Computed values

Within r2SCAN+rVV10, the reaction C4H12NSi* → CH3* + C3H9NSi* at a full inhibitor layer of bis(dimethylamino)dimethylsilane (bound by SiMe2(NMe2)2 → SiC4H12N* + C2H6N*; 1.3 per nm²) on bare W(110) (1.48 nm² cell) is found to have a Bader charge of the reacting Si atom at the transition state of 1.40 e, a Bader charge of the reacting C atom at the transition state of -0.46 e and a Bader charge of the reacting N atom at the transition state of -1.46 e.

Within r2SCAN+rVV10, the reaction O-[C5H10F3Si]* + MoO2Cl2 → O-MoOCl2(O[C5H10F3Si])* at a full inhibitor layer of (dimethylamino)dimethyl(3,3,3-trifluoropropyl)silane (bound by SiMe2(C2H4CF3)(NMe2) + H* → SiC5H10F3* + C2H7N; 2.1 per nm²), less one molecule per cell, on a-SiO2 slab with 4.1 surface OH per nm² (1.45 nm² cell) (remark: one patch of a glass that a learned potential made; the slab has a lower form) is found to have a Bader charge of the reacting Si atom at the transition state of 3.00 e and a Bader charge of the reacting Mo atom at the transition state of 2.55 e.

The reaction Cl* + Hf(NEtMe)4 → NEtMe* + HfCl(NEtMe)3 (Hf(NEtMe)4 = tetrakis(ethylmethylamido)hafnium) on β-Si3N4(0001) with 6.0 Cl and 6.0 NH per nm² (1.50 nm² cell) was studied in r2SCAN+rVV10, where its Bader charge of the reacting Si atom at the transition state equals 3.02 e, its Bader charge of the reacting Cl atom at the transition state equals -0.74 e, its Bader charge of the reacting Hf atom at the transition state equals 2.42 e and its Bader charge of the reacting N atom at the transition state equals -1.22 e.

Within r2SCAN+rVV10, the reaction Si-H* + Hf(NEtMe)4 → Si-NEtMe* + HfH(NEtMe)3 (Hf(NEtMe)4 = tetrakis(ethylmethylamido)hafnium) on H/4H-SiC(0001) (one H on every first-layer Si) (1.56 nm² cell) (remark: on the hexagonally stacked one of this polytype's two terraces) is found to have a Bader charge of the reacting Si atom at the transition state of 2.80 e, a Bader charge of the reacting H atom at the transition state of -0.70 e, a Bader charge of the reacting Hf atom at the transition state of 2.42 e and a Bader charge of the reacting N atom at the transition state of -1.31 e.

Within r2SCAN+rVV10, the reaction Hf(NMe2)4 → C8H23HfN4* + H* (by C-H scission; Hf(NMe2)4 = tetrakis(dimethylamido)hafnium) at a full inhibitor layer of (dimethylamino)trimethylsilane (bound by SiMe3(NMe2) → SiC5H14N* + H*; 2.7 per nm²), less one molecule per cell, on bare CoSi2(111), ending in a Si-Co-Si trilayer (1.10 nm² cell) is found to have a Bader charge of the reacting Si atom at the transition state of 0.60 e, a Bader charge of the reacting C atom at the transition state of 0.55 e and a Bader charge of the reacting H atom at the transition state of -0.22 e.

Within r2SCAN+rVV10, the reaction C6H18NSi2* → CH2* + C5H16NSi2* at a full inhibitor layer of hexamethyldisilazane (bound by SiMe3(NHSiMe3) → Si2C6H18N* + ½ H2; 1.9 per nm²) on bare Ru(0001) (1.57 nm² cell) is found to have a Bader charge of the reacting Si atom at the transition state of 2.74 e, a Bader charge of the reacting C atom at the transition state of -0.95 e and a Bader charge of the reacting N atom at the transition state of -1.87 e.

The reaction O-[C3H9Si]* + Hf(NO3)4 → O-Hf(NO3)3* + [C3H9Si]NO3 at a full inhibitor layer of (dimethylamino)trimethylsilane (bound by SiMe3(NMe2) + H* → SiC3H9* + C2H7N; 2.5 per nm²) on a-HfO2 slab with 6.7 surface OH per nm² (1.19 nm² cell) was studied in r2SCAN+rVV10 (remark: one patch of a glass that a learned potential made), where its Bader charge of the reacting Si atom at the transition state equals 2.89 e and its Bader charge of the reacting Hf atom at the transition state equals 2.68 e.

The reaction O-[C10H23Si]* + MoO2Cl2 → O-MoOCl2(O[C10H23Si])* at a full inhibitor layer of (dimethylamino)dimethyl(octyl)silane (bound by SiMe2(nOct)(NMe2) + H* → SiC10H23* + C2H7N; 2.7 per nm²), less one molecule per cell, on a-Al2O3 slab with 7.2 surface OH per nm² (1.11 nm² cell) was studied in r2SCAN+rVV10 (remark: one patch of a glass that a learned potential made; the slab has a lower form), where its Bader charge of the reacting Si atom at the transition state equals 3.00 e and its Bader charge of the reacting Mo atom at the transition state equals 2.56 e.